Simulation summary

non-crystalline InGaZnO$_4$ formed by cooling at 270 kelvin per picosecond, 10 O atoms (those within 4 Å of the defect) at an O vacancy (charge +2; the missing O was bonded to 2 In and 2 Zn; nearest metals In at 2.4 Å, Zn at 2.4 Å, In at 2.4 Å, Zn at 2.5 Å and Zn at 3.2 Å) by DFT (r2SCAN) (remark: not checked against measurements; a learned potential made the glass; without the cell's charged background, about 0.2 eV higher per unit of positive charge) → average O 1s XPS binding-energy shift (initial-state approximation, referenced to the same atoms without the defect) 0.19 eV
amorphous hydrogenated silicon-rich nitride (SiN:H) with 13 atomic percent hydrogen (simulation cell Si$_{52}$N$_{56}$H$_{16}$), reaction Si-N + NH3 → Si-NH2 + H-N of one molecule with one Si-N bond, at one 1.75 Å bond picked for a low transition state, with the attacked Si bonded to 3 N and 1 Si, and the leaving N to 1 H and 2 Si at angles of 109° and 123° to the bond by rev-vdW-DF2 on r2SCAN+rVV10 geometries (remark: not checked against measurements; the glass is a bond-switching model) → pre-reactive complex energy relative to the separated reactants (free molecule and empty glass) -0.87 eV
elementary step C$_2$H$_5$* + * → CH$_3$* + CH$_2$* on Ru(10$\bar{1}$5) by RPBE//rev-vdW-DF2 (remark: not checked against measurements) → reaction energy relative to isolated adsorbed species, without coadsorbate interactions -0.18 eV
tantalum phosphide (TaP) (I4$_1$md), glide by [1$\bar{1}$0] on the (112) slip plane, interlayer distance across the slip plane: 1.81 Å by RPBE on r2SCAN geometries (remark: not checked against measurements) → unstable stacking-fault energy, relaxed only along the normal 2824 mJ/m²
amorphous mixed oxide of indium, gallium and zinc in the atomic proportions 1:1:2, Zn atom (bonded to 4 O at 1.92 to 2.01 Å), pristine, quenched model 1 by r2SCAN with semicore states (remark: such values missed their lab check; a learned potential made the glass) → ⁶⁷Zn NMR quadrupolar coupling parameter C_Q 20.2 MHz
hydroxylated m-ZrO$_2$ ($\bar{1}$11) surface, bridging OH density 4.5 nm⁻², etch step *Zr + *OH + HI(g) → *Zr-I + H2O(g) (HI turning OH into H2O), 1.33 nm² supercell by r2SCAN+rVV10 → ΔZPE_ads (before reaction) 0.04 eV, zero-point energy correction to the reaction energy, from separated reactants to separated products 0.06 eV
Te-doped GaAs (F-43m, 3.4×10²⁰ cm⁻³, 1.56% of As sites substituted), periodically repeated neutral dopants, lattice constants fixed at the undoped r2SCAN values, no SOC by DFT (r2SCAN) (remark: the same calculation in HSE06 missed its lab check) → shift of the absorption onset to higher energy on filling the rigid bands of the undoped host with as many electrons 0.667 eV, m*$_{opt}$ (undoped host, rigid bands, same electron concentration) 0.176 mₑ, bare plasma energy for the same number of electrons in the rigid bands of the undoped host 1.64 eV
Te on S's site in free-standing monolayer 1T-SnS2 by r2SCAN+rVV10 + spin-orbit coupling (remark: one charge is never the lowest in HSE06 (negative U); such values missed their lab check) → (+2/+1) thermodynamic transition level above the valence band edge -0.11 eV, (+2/+1) thermodynamic transition level below the conduction band edge 2.06 eV, position of the +2/+1 defect transition level relative to E$_{vac}$ -7.22 eV, (+1/0) thermodynamic transition level above the valence band edge 0.05 eV, donor ionization energy (+1/0) 1.91 eV, position of the +1/0 defect transition level relative to E$_{vac}$ -7.06 eV
Be-doped layered hexagonal ZnO (41.7% of cation sites, layers held flat), no applied stress, one SQS realization with cell contents Zn$_{28}$Be$_{20}$O$_{48}$ by r2SCAN+rVV10 → average Bader charge per Zn atom 1.30 e, average Bader charge per Be atom 1.76 e, average Bader charge per O atom -1.50 e
β-silicon nitride, Sb substitutional on Si (SbSi), charge 0, spin 1/2, about Cs symmetry, nucleus: N with 3 Si at 1.71 to 1.74 Å, 4.54 Å from the atom with the most spin, mean of 2 alike by PBEsol on HSE06 geometries (remark: this charge is never the stable one) → isotropic part of the nitrogen-14 hyperfine tensor 5.32 MHz, nitrogen-14 anisotropic hyperfine parameter (A∥ − a)/2 0.42 MHz, C$_Q$(¹⁴N) -1.93 MHz, atomic spin population (Voronoi partitioning) 0.010 electrons
amorphous In-Ga-Zn oxide (In:Ga:Zn = 3:1:2), In atom (bonded to 5 O and 1 H; to 5 O without the defect; 2.06 Å from the defect) at interstitial H (charge -1; as H on metal; nearest metals In at 1.8 Å, In at 2.1 Å, Zn at 2.6 Å, Ga at 3.1 Å and In at 3.2 Å) by DFT (r2SCAN) (remark: not checked against measurements; a learned potential made the glass; usually not the lowest form at this charge; without the cell's charged background, about 0.2 eV higher per unit of positive charge; with the core hole its sign may differ) → initial-state In 1s core-level binding energy shift relative to the In average in the defect-free film -0.31 eV, In 1s binding energy shift without final-state effects, relative to the same atom in the absence of the defect -0.31 eV
quartz (silica) (P3$_2$21), Ga substitutional on Si (GaSi), total spin moment of 2 μB in the +1 charge state and 1 μB in the 0 charge state, with a metastable structure in the 0 charge state by DD-r2SCAN → (+1/0) thermodynamic transition level above the valence band edge 1.84 eV, donor ionization energy (+1/0) 8.74 eV